{"compound": "BaZrO3(100) [Pm-3m]/WSe2(0001) [P6_3/mmc] stack", "method": "r2SCAN+rVV10 with HSE06 band edges", "VBO (BaZrO3 relative to WSe2) [eV]": -1.14, "CBO (BaZrO3 relative to WSe2) [eV]": 2.12}
{"compound": "WTeO6", "space_group": "R-3", "method": "r2SCAN+rVV10", "density [g/cm³]": 7.13, "energy relative to the most stable decomposition products [meV/atom]": 20, "cohesive energy [eV/atom]": 5.15}